Relaxed structures from a DFT study of Ge on Al's site at the perfect basal screw dislocation in AlN (P63mc)

They can include metastable forms and reference structures, such as a clean host or a free molecule. Learned potentials proposed many of the starting structures, and made any amorphous part.

The defect in the perfect supercell (Al287GeN288, charge +1), relaxed in r2SCAN:
576
Lattice="16.144 -14.9349 0 16.144 14.9349 0 0 0 12.4276" pbc="T T T"
N 17.938 -13.071 0
Al 14.345 -12.457 0
N 14.354 -10.564 0
N 19.725 -10.567 0
Al 12.556 -9.971 0
Al 17.938 -9.956 0
N 12.561 -8.074 0
N 17.938 -8.068 0
N 23.315 -8.074 0
Al 8.974 -7.486 0
Al 14.352 -7.479 0
Al 19.732 -7.474 0
N 8.973 -5.585 0
N 14.353 -5.582 0
N 19.731 -5.579 0
N 25.109 -5.584 0
Al 7.181 -5 0
Al 12.559 -4.992 0
Al 17.938 -4.987 0
Al 23.316 -4.992 0
N 7.177 -3.098 0
N 12.558 -3.093 0
N 17.938 -3.089 0
N 23.317 -3.093 0
N 28.699 -3.097 0
Al 3.591 -2.551 0
Al 8.974 -2.509 0
Al 14.352 -2.501 0
Al 19.731 -2.5 0
Al 25.11 -2.506 0
N 3.567 -0.612 0
N 8.967 -0.608 0
N 14.35 -0.602 0
N 19.732 -0.601 0
N 25.114 -0.606 0
N 30.496 -0.611 0
Ge 1.794 -0.017 0.001
Al 7.18 -0.018 0
Al 12.557 -0.015 0
Al 17.938 -0.011 0
Al 23.319 -0.015 0
Al 28.691 -0.019 0
N 7.171 1.88 0
N 12.555 1.885 0
N 17.938 1.889 0
N 23.321 1.885 0
N 28.705 1.879 0
Al 3.616 2.487 0
Al 8.97 2.472 0
Al 14.349 2.475 0
Al 19.732 2.476 0
Al 25.114 2.473 0
N 8.964 4.371 0
N 14.348 4.376 0
N 19.732 4.377 0
N 25.117 4.372 0
Al 7.173 4.964 0
Al 12.553 4.961 0
Al 17.938 4.963 0
Al 23.322 4.961 0
N 12.553 6.862 0
N 17.938 6.867 0
N 23.323 6.862 0
Al 14.346 7.447 0
Al 19.735 7.447 0
Al 8.966 7.451 0
N 14.347 9.351 0
N 19.734 9.354 0
Al 12.55 9.935 0
Al 17.938 9.92 0
N 17.938 11.833 0
Al 14.343 12.419 0
N 17.045 -10.567 1.549
N 0.906 -0.613 1.537
N 6.272 -0.611 1.549
N 15.251 -13.058 1.552
Al 17.027 -12.448 1.578
N 11.664 -10.564 1.553
Al 15.245 -9.966 1.553
Al 20.628 -9.966 1.556
N 9.87 -8.074 1.553
N 15.25 -8.073 1.553
N 20.625 -8.073 1.552
Al 11.663 -7.483 1.553
Al 17.041 -7.474 1.554
Al 22.421 -7.48 1.553
N 6.282 -5.584 1.554
N 11.663 -5.584 1.553
N 17.042 -5.579 1.553
N 22.419 -5.583 1.553
Al 9.87 -4.996 1.553
Al 15.248 -4.989 1.553
Al 20.627 -4.989 1.554
Al 26.005 -4.996 1.554
N 4.485 -3.096 1.553
N 9.868 -3.096 1.553
N 15.248 -3.091 1.553
N 20.627 -3.091 1.553
N 26.008 -3.096 1.553
Al 6.285 -2.515 1.554
Al 11.662 -2.505 1.553
Al 17.041 -2.499 1.553
Al 22.421 -2.502 1.553
Al 27.799 -2.51 1.554
N 11.659 -0.605 1.553
N 17.041 -0.601 1.553
N 22.423 -0.603 1.553
N 27.805 -0.609 1.554
Al 4.498 -0.013 1.578
Al 9.868 -0.017 1.553
Al 15.247 -0.012 1.553
Al 20.629 -0.012 1.553
Al 26.008 -0.017 1.554
Al 31.363 -0.013 1.553
N 4.48 1.877 1.552
N 9.863 1.882 1.553
N 15.246 1.888 1.553
N 20.63 1.888 1.553
N 26.013 1.882 1.553
Al 6.284 2.474 1.555
Al 11.659 2.473 1.553
Al 17.041 2.476 1.553
Al 22.423 2.474 1.553
Al 27.803 2.472 1.554
N 6.272 4.37 1.553
N 11.656 4.373 1.553
N 17.04 4.378 1.553
N 22.425 4.375 1.553
Al 9.863 4.961 1.553
Al 15.245 4.962 1.553
Al 20.631 4.962 1.553
Al 26.012 4.961 1.553
N 9.861 6.861 1.553
N 15.245 6.864 1.553
N 20.631 6.865 1.553
Al 11.655 7.449 1.554
Al 17.039 7.447 1.555
Al 22.427 7.448 1.554
N 11.656 9.35 1.553
N 17.039 9.353 1.555
Al 15.241 9.93 1.554
Al 20.634 9.93 1.556
N 15.247 11.838 1.553
Al 17.039 12.384 1.555
N 17.938 -13.059 3.104
Al 14.347 -12.461 3.111
N 14.355 -10.565 3.105
N 19.73 -10.565 3.106
Al 12.558 -9.972 3.107
Al 17.939 -9.966 3.109
N 12.561 -8.074 3.106
N 17.937 -8.073 3.106
N 23.314 -8.074 3.106
Al 8.973 -7.485 3.107
Al 14.352 -7.48 3.107
Al 19.731 -7.478 3.107
N 8.973 -5.585 3.107
N 14.353 -5.582 3.107
N 19.731 -5.582 3.107
N 25.109 -5.585 3.107
Al 7.181 -4.999 3.108
Al 12.559 -4.993 3.107
Al 17.938 -4.988 3.107
Al 23.316 -4.993 3.107
N 7.177 -3.097 3.107
N 12.558 -3.094 3.107
N 17.938 -3.09 3.107
N 23.317 -3.094 3.107
N 28.699 -3.097 3.107
Al 3.591 -2.517 3.111
Al 8.973 -2.509 3.107
Al 14.351 -2.502 3.107
Al 19.731 -2.5 3.107
Al 25.11 -2.506 3.107
N 3.586 -0.612 3.106
N 8.967 -0.608 3.105
N 14.35 -0.602 3.107
N 19.732 -0.601 3.107
N 25.114 -0.606 3.107
N 30.501 -0.612 3.104
Al 1.808 -0.014 3.131
Al 7.178 -0.021 3.108
Al 12.557 -0.015 3.107
Al 17.938 -0.012 3.107
Al 23.319 -0.015 3.107
Al 28.697 -0.02 3.108
N 7.171 1.879 3.106
N 12.555 1.885 3.107
N 17.938 1.888 3.107
N 23.321 1.885 3.107
N 28.704 1.879 3.106
Al 3.59 2.478 3.112
Al 8.969 2.472 3.107
Al 14.349 2.474 3.107
Al 19.732 2.475 3.107
Al 25.114 2.472 3.107
N 8.964 4.371 3.106
N 14.348 4.375 3.107
N 19.732 4.377 3.107
N 25.117 4.372 3.107
Al 7.173 4.963 3.107
Al 12.553 4.961 3.107
Al 17.938 4.962 3.107
Al 23.322 4.961 3.107
N 12.553 6.862 3.107
N 17.938 6.865 3.107
N 23.323 6.862 3.107
Al 14.346 7.447 3.108
Al 19.734 7.447 3.108
Al 8.965 7.451 3.107
N 14.347 9.35 3.107
N 19.733 9.351 3.107
Al 12.551 9.936 3.108
Al 17.939 9.929 3.111
N 17.938 11.838 3.107
Al 14.345 12.419 3.11
N 15.249 -13.056 4.659
Al 17.039 -12.461 4.666
N 11.664 -10.565 4.66
N 17.043 -10.566 4.659
Al 15.248 -9.97 4.661
Al 20.628 -9.97 4.662
N 9.87 -8.074 4.66
N 15.249 -8.074 4.66
N 20.625 -8.074 4.66
Al 11.663 -7.483 4.66
Al 17.041 -7.479 4.661
Al 22.42 -7.482 4.66
N 6.281 -5.585 4.66
N 11.663 -5.584 4.66
N 17.042 -5.582 4.66
N 22.42 -5.583 4.66
Al 9.87 -4.996 4.66
Al 15.249 -4.99 4.66
Al 20.627 -4.99 4.66
Al 26.005 -4.996 4.66
N 4.486 -3.098 4.66
N 9.868 -3.096 4.66
N 15.248 -3.092 4.66
N 20.627 -3.092 4.66
N 26.008 -3.096 4.66
Al 6.283 -2.512 4.661
Al 11.662 -2.505 4.66
Al 17.041 -2.5 4.66
Al 22.421 -2.503 4.66
Al 27.799 -2.51 4.661
N 0.895 -0.613 4.655
N 6.277 -0.61 4.659
N 11.659 -0.605 4.66
N 17.041 -0.601 4.66
N 22.423 -0.603 4.66
N 27.806 -0.609 4.66
Al 4.489 -0.021 4.666
Al 9.867 -0.018 4.66
Al 15.247 -0.013 4.66
Al 20.629 -0.013 4.66
Al 26.009 -0.018 4.66
Al 31.387 -0.019 4.663
N 4.482 1.877 4.659
N 9.863 1.882 4.66
N 15.246 1.887 4.66
N 20.63 1.887 4.66
N 26.013 1.882 4.66
Al 6.279 2.471 4.661
Al 11.658 2.473 4.66
Al 17.04 2.475 4.66
Al 22.424 2.474 4.66
Al 27.804 2.471 4.661
N 6.275 4.369 4.66
N 11.656 4.372 4.66
N 17.04 4.376 4.66
N 22.425 4.374 4.66
Al 9.863 4.961 4.66
Al 15.245 4.961 4.66
Al 20.631 4.961 4.66
Al 26.013 4.961 4.66
N 9.861 6.861 4.66
N 15.245 6.863 4.66
N 20.631 6.863 4.66
Al 11.655 7.449 4.66
Al 17.039 7.447 4.661
Al 22.426 7.448 4.66
N 11.656 9.35 4.66
N 17.039 9.351 4.661
Al 15.243 9.933 4.661
Al 20.633 9.934 4.662
N 15.246 11.836 4.66
Al 17.038 12.418 4.663
N 17.937 -13.059 6.214
Al 14.349 -12.463 6.214
N 14.354 -10.565 6.214
N 19.73 -10.566 6.214
Al 12.558 -9.973 6.214
Al 17.939 -9.97 6.214
N 12.56 -8.075 6.214
N 17.937 -8.074 6.214
N 23.315 -8.075 6.214
Al 8.973 -7.486 6.214
Al 14.352 -7.481 6.214
Al 19.731 -7.48 6.214
N 8.973 -5.585 6.214
N 14.353 -5.583 6.214
N 19.731 -5.582 6.214
N 25.109 -5.585 6.214
Al 7.18 -4.999 6.214
Al 12.559 -4.993 6.214
Al 17.938 -4.989 6.214
Al 23.316 -4.993 6.214
N 7.177 -3.098 6.214
N 12.558 -3.094 6.214
N 17.938 -3.091 6.214
N 23.317 -3.094 6.214
N 28.699 -3.098 6.214
Al 3.589 -2.514 6.214
Al 8.973 -2.508 6.214
Al 14.351 -2.502 6.214
Al 19.731 -2.501 6.214
Al 25.11 -2.506 6.214
N 3.585 -0.612 6.214
N 8.968 -0.608 6.214
N 14.35 -0.603 6.214
N 19.732 -0.602 6.214
N 25.114 -0.606 6.214
N 30.495 -0.611 6.214
Al 1.793 -0.023 6.214
Al 7.178 -0.02 6.214
Al 12.557 -0.015 6.214
Al 17.938 -0.012 6.214
Al 23.319 -0.015 6.214
Al 28.698 -0.019 6.214
N 7.172 1.879 6.214
N 12.554 1.885 6.214
N 17.938 1.888 6.214
N 23.321 1.885 6.214
N 28.703 1.88 6.214
Al 3.588 2.472 6.214
Al 8.968 2.471 6.214
Al 14.349 2.474 6.214
Al 19.732 2.475 6.214
Al 25.114 2.472 6.214
N 8.965 4.37 6.214
N 14.348 4.375 6.214
N 19.733 4.376 6.214
N 25.117 4.372 6.214
Al 7.173 4.962 6.214
Al 12.553 4.961 6.214
Al 17.938 4.962 6.214
Al 23.322 4.961 6.214
N 12.553 6.861 6.214
N 17.938 6.863 6.214
N 23.323 6.862 6.214
Al 14.346 7.447 6.214
Al 19.733 7.447 6.214
Al 8.965 7.451 6.214
N 14.347 9.349 6.214
N 19.732 9.35 6.214
Al 12.552 9.936 6.214
Al 17.938 9.933 6.214
N 17.938 11.837 6.214
Al 14.346 12.422 6.214
N 15.249 -13.056 7.768
Al 17.039 -12.461 7.763
N 11.664 -10.565 7.768
N 17.043 -10.566 7.769
Al 15.248 -9.97 7.767
Al 20.628 -9.97 7.766
N 9.87 -8.074 7.767
N 15.249 -8.074 7.767
N 20.625 -8.074 7.768
Al 11.663 -7.483 7.767
Al 17.041 -7.479 7.767
Al 22.42 -7.482 7.767
N 6.281 -5.585 7.767
N 11.663 -5.584 7.767
N 17.042 -5.582 7.767
N 22.42 -5.583 7.767
Al 9.87 -4.996 7.767
Al 15.249 -4.99 7.767
Al 20.627 -4.99 7.767
Al 26.005 -4.996 7.767
N 4.486 -3.098 7.767
N 9.868 -3.096 7.767
N 15.248 -3.092 7.767
N 20.627 -3.092 7.767
N 26.008 -3.096 7.767
Al 6.283 -2.511 7.766
Al 11.662 -2.505 7.767
Al 17.041 -2.5 7.767
Al 22.421 -2.503 7.767
Al 27.799 -2.51 7.766
N 0.895 -0.613 7.773
N 6.277 -0.61 7.768
N 11.659 -0.605 7.767
N 17.041 -0.601 7.767
N 22.423 -0.603 7.767
N 27.806 -0.609 7.767
Al 4.489 -0.021 7.762
Al 9.867 -0.018 7.767
Al 15.247 -0.013 7.767
Al 20.629 -0.013 7.767
Al 26.009 -0.018 7.767
Al 31.387 -0.019 7.765
N 4.482 1.878 7.768
N 9.863 1.882 7.767
N 15.246 1.887 7.767
N 20.63 1.887 7.767
N 26.013 1.882 7.767
Al 6.279 2.471 7.766
Al 11.658 2.473 7.767
Al 17.04 2.475 7.767
Al 22.424 2.474 7.767
Al 27.804 2.471 7.767
N 6.275 4.369 7.767
N 11.656 4.372 7.767
N 17.04 4.376 7.767
N 22.425 4.374 7.767
Al 9.863 4.961 7.767
Al 15.245 4.961 7.767
Al 20.631 4.961 7.767
Al 26.013 4.961 7.767
N 9.861 6.861 7.767
N 15.245 6.863 7.767
N 20.631 6.863 7.767
Al 11.655 7.449 7.767
Al 17.039 7.447 7.766
Al 22.426 7.448 7.767
N 11.656 9.35 7.767
N 17.039 9.351 7.767
Al 15.243 9.933 7.766
Al 20.633 9.934 7.766
N 15.246 11.836 7.767
Al 17.037 12.418 7.764
N 17.938 -13.059 9.324
Al 14.347 -12.461 9.316
N 14.355 -10.565 9.322
N 19.73 -10.565 9.322
Al 12.558 -9.972 9.321
Al 17.939 -9.967 9.319
N 12.561 -8.074 9.321
N 17.937 -8.073 9.322
N 23.314 -8.074 9.321
Al 8.973 -7.485 9.32
Al 14.352 -7.48 9.32
Al 19.731 -7.478 9.32
N 8.973 -5.585 9.32
N 14.353 -5.582 9.321
N 19.731 -5.582 9.321
N 25.109 -5.585 9.32
Al 7.181 -4.999 9.319
Al 12.559 -4.993 9.32
Al 17.938 -4.988 9.32
Al 23.316 -4.993 9.32
N 7.177 -3.097 9.321
N 12.558 -3.094 9.32
N 17.938 -3.09 9.32
N 23.317 -3.094 9.32
N 28.699 -3.097 9.321
Al 3.591 -2.517 9.317
Al 8.973 -2.509 9.32
Al 14.351 -2.502 9.32
Al 19.731 -2.5 9.32
Al 25.11 -2.506 9.32
N 3.586 -0.612 9.322
N 8.967 -0.608 9.322
N 14.35 -0.602 9.32
N 19.732 -0.601 9.32
N 25.114 -0.606 9.32
N 30.501 -0.612 9.323
Al 1.807 -0.014 9.298
Al 7.178 -0.021 9.319
Al 12.557 -0.015 9.32
Al 17.938 -0.012 9.32
Al 23.319 -0.015 9.32
Al 28.697 -0.02 9.319
N 7.171 1.879 9.322
N 12.555 1.885 9.321
N 17.938 1.888 9.32
N 23.321 1.885 9.32
N 28.704 1.879 9.321
Al 3.59 2.477 9.316
Al 8.969 2.472 9.32
Al 14.349 2.474 9.32
Al 19.732 2.475 9.32
Al 25.114 2.472 9.32
N 8.964 4.371 9.321
N 14.348 4.375 9.321
N 19.732 4.377 9.32
N 25.117 4.372 9.32
Al 7.173 4.963 9.32
Al 12.553 4.961 9.32
Al 17.938 4.962 9.32
Al 23.322 4.961 9.32
N 12.553 6.862 9.32
N 17.938 6.865 9.32
N 23.323 6.862 9.32
Al 14.346 7.447 9.32
Al 19.734 7.447 9.319
Al 8.965 7.451 9.32
N 14.347 9.35 9.32
N 19.733 9.351 9.32
Al 12.551 9.936 9.32
Al 17.939 9.929 9.317
N 17.938 11.839 9.321
Al 14.345 12.419 9.317
N 15.251 -13.058 10.876
Al 17.027 -12.449 10.851
N 11.664 -10.565 10.874
N 17.045 -10.567 10.879
Al 15.246 -9.967 10.874
Al 20.628 -9.966 10.871
N 9.87 -8.074 10.874
N 15.25 -8.073 10.874
N 20.625 -8.073 10.875
Al 11.663 -7.483 10.874
Al 17.041 -7.474 10.873
Al 22.42 -7.48 10.874
N 6.282 -5.584 10.874
N 11.663 -5.584 10.874
N 17.042 -5.579 10.874
N 22.419 -5.583 10.874
Al 9.87 -4.996 10.874
Al 15.248 -4.989 10.874
Al 20.627 -4.989 10.873
Al 26.005 -4.996 10.874
N 4.485 -3.096 10.874
N 9.868 -3.096 10.874
N 15.248 -3.091 10.874
N 20.627 -3.091 10.874
N 26.008 -3.096 10.874
Al 6.285 -2.515 10.874
Al 11.662 -2.505 10.874
Al 17.041 -2.499 10.874
Al 22.421 -2.502 10.874
Al 27.799 -2.51 10.873
N 0.907 -0.612 10.892
N 6.272 -0.611 10.879
N 11.659 -0.605 10.874
N 17.041 -0.601 10.874
N 22.423 -0.603 10.874
N 27.805 -0.609 10.873
Al 4.498 -0.014 10.851
Al 9.868 -0.017 10.874
Al 15.247 -0.012 10.874
Al 20.629 -0.012 10.874
Al 26.008 -0.017 10.873
Al 31.363 -0.013 10.875
N 4.479 1.877 10.876
N 9.863 1.882 10.874
N 15.246 1.888 10.874
N 20.63 1.888 10.874
N 26.013 1.882 10.874
Al 6.284 2.474 10.873
Al 11.659 2.473 10.874
Al 17.041 2.476 10.874
Al 22.423 2.474 10.874
Al 27.803 2.472 10.873
N 6.272 4.37 10.875
N 11.656 4.373 10.874
N 17.04 4.378 10.874
N 22.425 4.375 10.874
Al 9.863 4.961 10.874
Al 15.245 4.962 10.874
Al 20.631 4.962 10.874
Al 26.012 4.961 10.874
N 9.861 6.861 10.874
N 15.245 6.864 10.874
N 20.631 6.865 10.874
Al 11.655 7.449 10.874
Al 17.039 7.447 10.873
Al 22.427 7.448 10.873
N 11.656 9.35 10.874
N 17.039 9.354 10.873
Al 15.241 9.93 10.873
Al 20.634 9.93 10.871
N 15.247 11.839 10.874
Al 17.039 12.383 10.873
